Calculated properties

[r2SCAN] amorphous InGaZnO4 of low density (5.53 g/cm³), Ga atom (neighbours O at 1.85, 1.87, 1.87 and 1.88 Å; nearest metal In at 2.93 Å; 3.9 Å from the defect) at an O vacancy holding two H (charge +1; as two H on metals; the missing O was bonded to 1 Ga and 2 Zn; nearest metals Zn at 1.8 Å, Ga at 2.2 Å, Zn at 2.5 Å, Zn at 3.3 Å and Ga at 3.7 Å) (remark: a learned potential made the glass; the structure isn't a minimum in HSE06; this form is never the stable one in HSE06): spin-up minus spin-down s-electron count in the atomic PAW sphere = -0.001 electrons, α minus β p-electron population in the atom's PAW sphere = -0.002 electrons, on-site d spin population (PAW sphere) = 0.002 electrons